First-principles data

According to r²SCAN with half a core hole, an O atom (neighbours Ga at 1.80 Å (which has 4 O), Zn at 1.87 Å (4 O), In at 2.20 Å (6 O); 3.53 Å from the defect) at an O vacancy (charge 0; the missing O was bonded to 1 Ga and 2 Zn; nearest metals Zn at 1.8 Å, Zn at 2.4 Å, Ga at 3.5 Å, Zn at 3.6 Å and Zn at 3.6 Å) in amorphous InGaZnO4 (broadened by 1 eV, energy scale aligned to the experimental peak of ZnO) (remark: not checked against measurements; a learned potential made the glass; it may ionize in a larger cell; includes a lasting rearrangement of the glass) has an O K-edge XANES peak height (absolute cross section, peak 1 of 2) of 0.96 Mb and a maximum cross-section σ_max of O K-edge absorption peak 2 of 2 of 1.08 Mb. At the HSE06 ΔSCF on r²SCAN+rVV10 geometries level, an N atom (in a molecule with no bond to the surface; bonded to 3 C; accepting an H bond from O) of intact adsorbed NMe3 on α-cristobalite SiO2(101) slab with single (Q3) silanols at a coverage of 4.9 nm⁻² (surface concentration Γ = 0.61 nm⁻²) (remark: not checked against measurements) shows a core-level N 1s binding-energy shift (relative to N bonded to 3 C in gaseous NMe3) of 0.86 eV.